Simulation summary

crystal & system & functional & largest Cl-Al-O angle [degrees] \\
\hline
gaseous AlCl3(thf) & name: trichloro(tetrahydrofuran)aluminium & ωB97X-D3(BJ) & 103 \\